Computed values

When Ge2As2Se5 (space group P-3m1) is calculated with r2SCAN + spin-orbit coupling (remark: The undoped crystal's own electrons and holes change the coefficient by 10 μV/K or more up to 10¹⁹ per cm³ at 600 K and up to 10¹⁹ at 900 K, and the second set's often at heavier doping and lower temperature too. Those values hang on the gap, and on giving electrons and holes the same relaxation time. r2SCAN usually makes a gap too narrow. HSE06 gives these bands a gap of 0.70 eV), the relaxation-time-normalized electrical conductivity of the undoped crystal parallel to the a axis at 300 K is 0.00038 ×10¹⁸ per Ω m s, the relaxation-time-normalized electrical conductivity of the undoped crystal parallel to the a axis at 600 K is 0.15 ×10¹⁸ per Ω m s, the relaxation-time-normalized electrical conductivity of the undoped crystal parallel to the a axis at 900 K is 1.3 ×10¹⁸ per Ω m s, the undoped electrical conductivity over relaxation time along the c axis at 300 K is 8.9e-05 ×10¹⁸ per Ω m s, the undoped electrical conductivity over relaxation time along the c axis at 600 K is 0.054 ×10¹⁸ per Ω m s and the undoped electrical conductivity over relaxation time along the c axis at 900 K is 0.57 ×10¹⁸ per Ω m s. We ran DFT (r2SCAN) on Cu3Si (space group I4/mmm) and found that its mean force-constant self-term for Cu is 112 N/m and its mean force-constant self-term for Si is 111 N/m. We ran r2SCAN + spin-orbit coupling on holes in CdGaSbSe (space group R3m) (remark: The undoped crystal's own electrons and holes change the coefficient by 10 μV/K or more up to 10¹⁸ per cm³ at 600 K and up to 10¹⁸ at 900 K, and the second set's often at heavier doping and lower temperature too. Those values hang on the gap, and on giving electrons and holes the same relaxation time. r2SCAN usually makes a gap too narrow. HSE06 gives these bands a gap of 0.74 eV) and found that its peak τ-scaled power factor σS²/τ at 300 K under the constraint abs(S) ≥ 100 μV K⁻¹ is 2.6 ×10¹⁰ W/(m K² s), its peak τ-scaled power factor σS²/τ at 600 K under the constraint abs(S) ≥ 100 μV K⁻¹ is 9.7 ×10¹⁰ W/(m K² s) and its peak τ-scaled power factor σS²/τ at 900 K under the constraint abs(S) ≥ 100 μV K⁻¹ is 20 ×10¹⁰ W/(m K² s). We ran DFT (r2SCAN) on La3BeInS7 (space group P63) (300 K) and found that its median MFP of heat-carrying phonons is 58 nm, its median heat-carrier speed is 2.4 km/s and its median lifetime of heat-carrying phonons is 16 ps. We ran r2SCAN+rVV10 on ordered SrTe0.75Se0.25 (space group P2/c) and found that its rms atomic displacement of strontium per Cartesian direction at 298 K is 0.107 Å, its rms atomic displacement of tellurium per Cartesian direction at 298 K is 0.103 Å and its rms atomic displacement of selenium per Cartesian direction at 298 K is 0.105 Å. We ran hybrid DFT (HSE06) on holes in NdRh3C (space group Pm-3m) and found that its peak relaxation-time-normalized power factor at 600 K is 0.038 ×10¹⁰ W/(m K² s) and its peak relaxation-time-normalized power factor at 900 K is 0.66 ×10¹⁰ W/(m K² s). We ran r2SCAN+rVV10 on Sb2S3 (space group C2/m) and found that its average frequency weighted by the Sb partial VDOS is 107 1/cm and its average frequency weighted by the S partial VDOS is 215 1/cm. We ran r2SCAN+U on Ba2Fe2Ti4O13 (space group C2/m) (600 K) and found that its 50% quantile of the κL-weighted phonon frequency distribution for a 100 nm grain size is 78 1/cm and its 90% quantile of the κL-weighted phonon frequency distribution for a 100 nm grain size is 380 1/cm. When GeO (space group Pca21) is calculated with DFT (r2SCAN), the dimensionless Fröhlich hole–LO-phonon coupling strength is 1.5 and the electron polaron coupling constant α is 1.3. When Nb2Ge (space group I4/mcm) is calculated with DFT (r2SCAN), the ωp (E ∥ a) is 3.0 eV and the c-axis plasma frequency is 3.9 eV. We ran r2SCAN and PBEsol+U on Zn3MnSe4 (space group I-42m) and found that its maximum polar-mode LO frequency ωLO is 246 1/cm. When HgAl2Te4 (space group I-4) is calculated with r2SCAN+rVV10, the cell volume per atom is 32.1 A^3/atom. We ran r2SCAN+rVV10 on KGdS2 (space group R-3m) (300 K) and found that its phononic part of the thermal conductivity is 5.0 W/(m K), its lattice thermal conductivity without isotope scattering is 5.1 W/(m K), its phonon thermal conductivity κph in grains of size 100 nm is 3.5 W/(m K), its lattice thermal diffusivity is 3.3 mm²/s, its CV is 1.49 MJ/(m³ K) and its heat-capacity-weighted anharmonic phonon linewidth as a percentage of frequency is 1.4. When chondrodite Mg5Si2O8F2 (600 K) is calculated with DFT (r2SCAN), the cubic force at classical thermal amplitudes (% of harmonic) is 20, the percentage share of four-phonon interactions in the scattering of heat-conducting phonons is 8 and the percentage contribution of tunneling to thermal conductivity is 21. When L12 ErPt3 is calculated with DFT (r2SCAN), the average frequency weighted by the Er partial VDOS is 128 1/cm and the average frequency weighted by the Pt partial VDOS is 112 1/cm. When MgHg2Te3 (space group Cmc21) is calculated with DFT (r2SCAN) (remark: signs depend on the cell's orientation), the nonlinear optical coefficient d33 is 162 pm/V, the nonlinear optical coefficient d32 is -71.0 pm/V and the nonlinear optical coefficient d31 is -65.2 pm/V.